DFT results

zeta-Nb2O5, H_i defect by r2SCAN with HSE06 band edges (remark: further charges may be stable) => number of unpaired electrons per defect of charge +1 0.00, number of unpaired electrons per defect of charge 0 1
cubic GaSb, Be_Ga-V_Ga pair by r2SCAN => pair binding energy for (Be_Ga–V_Ga)^-3 from Be_Ga^-1 + V_Ga^-2 (isolated defects minus complex) -0.41 eV
orthorhombic Br2 F1 La2 N1 in Ibam, #72, V_N defect, in the growth regime where the defect forms most readily by r2SCAN with HSE06 band edges (remark: further charges may be stable) => E_f(q = +3, EF = E_VBM) -6.99 eV, E_f(q = +2, EF = E_VBM) -5.56 eV, E_f(q = +1, EF = E_VBM) -3.08 eV
α-quartz SiO2 in P3221, #154, O_i defect by r2SCAN with HSE06 band edges => ZPL (h⁺ capture at q = -1) 3.95 eV, Franck–Condon relaxation energy on hole trapping by the -1 charge state 2.69 eV, PL band maximum ħω_max for radiative capture of a VBM hole in charge state -1 1.26 eV, full width at half maximum of the emission band at 300 K for hole capture at charge -1 0.95 eV
β-Ni2As2O7 in C2/m, (111) surface, ending in O over O and Ni by r2SCAN+U => μ_loc (topmost Ni atoms) 1.68 μ_B
triclinic Rb1 S2 Sb1 in P-1, #2, H_i defect, in the growth regime where the defect forms most readily by r2SCAN+rVV10 with HSE06 band edges => E_f(q = +1, EF = E_VBM) -0.10 eV, E_f(q = 0, EF = E_VBM) 1.77 eV, E_f(q = -1, EF = E_VBM) 3.10 eV
NiSb2O4 in P42/mbc, (210) surface, ending in 2 O (out of Ni2Sb2O4) over Sb (out of SbO2), Sb (out of SbO2), O, O (out of SbO2), Ni2SbO2 (out of Ni2Sb2O4) and SbO2, from the bulk band edges by HSE06 => electron affinity χ 4.0 eV
ZrO2 in Pca21, Li on Zr's site, in the growth that favours it most by r2SCAN with HSE06 band edges (remark: further charges may be stable) => E_f(q = +1, EF = E_VBM) 3.59 eV, E_f(q = 0, EF = E_VBM) 4.54 eV, E_f(q = -1, EF = E_VBM) 5.67 eV, E_f(q = -2, EF = E_VBM) 7.53 eV, E_f(q = -3, EF = E_VBM) 8.88 eV
TiVInC in P-3m1, (0001) surface, ending in In over Ti by r2SCAN => work function Φ 4.0 eV
(010)-oriented monoclinic Ba1 Cu1 P3 Si2 surface in P21/m, #11, outermost layer SiP, subsurface SiP, from the bulk band edges by HSE06 => electron affinity χ 4.3 eV
Ruddlesden-Popper Sr2HfO4 in I4/mmm, #139, H_i defect, in the growth regime where the defect forms most readily by r2SCAN with HSE06 band edges (remark: The perfect crystal gains by a distortion that a defect or a carrier set off in another calculation, so it is probably unstable at 0 K, and these numbers are for the undistorted form) => E_f(q = +1, EF = E_VBM) -1.87 eV, E_f(q = -1, EF = E_VBM) 4.50 eV
N4 Si3, carbon diffusing interstitially, β-phase, -2 charge state by CCSD(T) embedded in RPA+ (remark: this method missed its lab check) => [0 0 1] migration barrier 1.72 eV